Ra2BiF8 [Imm2] | r²SCAN | total magnetic moment per atom: 0.00 μB/atom
Ba4PdAu2 [C2/m, no. 12] | r²SCAN | electric field gradient (EFG) Vzz at gold nuclei: 0.36 ×10²¹ V/m² | Au quadrupolar asymmetry parameter ηQ: 0.88
BaNiIrO6 [P312, no. 149], 193Ir Mössbauer resonance | r²SCAN | Mössbauer quadrupole splitting of iridium: 1.64 mm/s | electric field gradient (EFG) Vzz at iridium nuclei: 10.6 ×10²¹ V/m² | Ir quadrupolar asymmetry parameter ηQ: 0.06
BaCoTeO6 [C2, no. 5] | r2SCAN+U | one-dimensional rms displacement of Ba atoms at 298 K: 0.092 angstrom | one-dimensional rms displacement of Co atoms at 298 K: 0.069 angstrom | one-dimensional rms displacement of Te atoms at 298 K: 0.066 angstrom | one-dimensional rms displacement of O atoms at 298 K: 0.090 angstrom
LiCa2Rh3 [R-3m, no. 166] | r²SCAN | visible light transmission (VLT) through a 10 nm film: 20 %
Pd14AuSn [Amm2, no. 38] | r²SCAN | electric field gradient (EFG) Vzz at gold nuclei: 12.0 ×10²¹ V/m² | Au quadrupolar asymmetry parameter ηQ: 0.29 | magnitude of the Au quadrupole coupling constant: 159 MHz | frequency of the uppermost Au NQR line: 80.4 MHz
MnCo4Al3 [Pmmm, no. 47] | r2SCAN + spin-orbit coupling | magnetic anisotropy energy density: 0.40 MJ/m³ | magnetic anisotropy ΔE: 0.046 meV per magnetic atom | μ₀H_a: 1.7 T | magnetic hardness parameter: 1.20 | BH_max limit: 70 kJ/m³
VCr3Rh4 [I4/mmm, no. 139] | r2SCAN + spin-orbit coupling | magnetic anisotropy energy density: -0.69 MJ/m³ | magnetic anisotropy ΔE: -0.12 meV per magnetic atom
K2AmTeO6 [Fm-3m, no. 225] | r²SCAN | electric field gradient (EFG) Vzz at potassium nuclei: 0.036 ×10²¹ V/m² | K quadrupolar asymmetry parameter ηQ: 0.00 | magnitude of the K quadrupole coupling constant: 0.053 MHz | frequency of the uppermost K NQR line: 0.027 MHz | electric field gradient (EFG) Vzz at tellurium nuclei: -4.67 ×10²¹ V/m² | Te quadrupolar asymmetry parameter ηQ: 0.00
rutile GeO2, S substitutional on O (S_O) | r2SCAN with HSE06 band edges | ε(2+/+) − Ev: 0.73 eV | Ec − ε(2+/+): 3.01 eV
VFeRuAl [F-43m, no. 216] | HSE06 + spin-orbit coupling | relaxation-time-normalized electrical conductivity of the undoped crystal at 300 K: 1.9e-06 ×10¹⁸ per Ω m s
Bi2OS2 [P4/nmm, no. 129], S interstitial (S_i), growth conditions giving the lowest defect formation energy | r2SCAN+rVV10 with HSE06 band edges (remark: further charges may be stable) | defect formation energy of the +3 charge state for EF at the valence band edge: 0.11 eV